DFT results

r2SCAN on HSE06 geometries run on wurtzite AlN (space group P6_3mc, no. 186), N–Y defect pair (N_i–Y_Al), charge +1, spin 1, about C1 symmetry, nucleus: N with 1 N at 1.25 Å, 2 Al at 1.81 to 2.30 Å and 1 Y at 2.31 Å, part of the defect and with the most spin (remark: in a test radical the isotropic part was over 25% off the all-electron value) finished: ¹⁴N isotropic hyperfine coupling constant = 25.8 MHz, dipolar hyperfine coupling T of ¹⁴N (A∥ = A_iso + 2T) = -13.0 MHz